| Crystal | Space group | Method | Result |
|---|---|---|---|
| PbO | R3m, No. 160 | r2SCAN, averaged at 300 K | ⟨m_h*⟩ 0.466 m0 |
| AuCl | Cmme, No. 67 | r2SCAN, averaged at 300 K | ⟨m_h*⟩ 0.61 m0 |
| Cs3TlF4 | Pm-3m, No. 221 | a calculation of effective masses (r2SCAN on HSE06's structure, without spin-orbit coupling) | ⟨m_h*⟩ 0.93 m0; DOS effective mass of electrons m_de 1.99 m0; electron effective mass in the lightest direction 0.79 m0; effective electron mass m_n* in the direction of largest mass 0.79 m0; energy of the next band above the CBM at the same k-point, relative to the CBM 0.90 eV; m*_DOS,h 0.90 m0 |
| ThMg2Ge2 | P-3m1, No. 164 | r2SCAN+rVV10, averaged at 300 K | ⟨m_h*⟩ 0.45 m0 |